Computed values

KPr(SO4)2 (space group P-1)
functional: r²SCAN
rms displacement of S along the a axis at 298 K: 0.085 Å
S rms displacement from equilibrium along b, ⟨u_b²⟩^(1/2), at 298 K: 0.083 Å
r.m.s. amplitude of thermal vibration of S along the c-axis at T = 298 K: 0.087 Å
rms displacement of O along the a axis at 298 K: 0.113 Å
O rms displacement from equilibrium along b, ⟨u_b²⟩^(1/2), at 298 K: 0.111 Å
r.m.s. amplitude of thermal vibration of O along the c-axis at T = 298 K: 0.114 Å

Lu2Si2O7 (space group P4_32_12, No. 96)
functional: r²SCAN
r.m.s. amplitude of thermal vibration of Lu along the c-axis at T = 298 K: 0.061 Å
rms displacement of Lu perpendicular to c at 298 K: 0.060 Å
r.m.s. amplitude of thermal vibration of Si along the c-axis at T = 298 K: 0.061 Å
rms displacement of Si perpendicular to c at 298 K: 0.058 Å
r.m.s. amplitude of thermal vibration of O along the c-axis at T = 298 K: 0.078 Å
rms displacement of O perpendicular to c at 298 K: 0.078 Å

CaYbH2Cl2 (space group P4mm, No. 99)
functional: r²SCAN
r.m.s. amplitude of thermal vibration of Cl along the c-axis at T = 298 K: 0.112 Å
rms displacement of Cl perpendicular to c at 298 K: 0.100 Å

RbMgScCl6 (space group P-31c)
functional: r2SCAN+rVV10
r.m.s. amplitude of thermal vibration of Rb along the c-axis at T = 298 K: 0.144 Å
rms displacement of Rb perpendicular to c at 298 K: 0.187 Å
r.m.s. amplitude of thermal vibration of Mg along the c-axis at T = 298 K: 0.192 Å
rms displacement of Mg perpendicular to c at 298 K: 0.140 Å
r.m.s. amplitude of thermal vibration of Sc along the c-axis at T = 298 K: 0.188 Å
rms displacement of Sc perpendicular to c at 298 K: 0.132 Å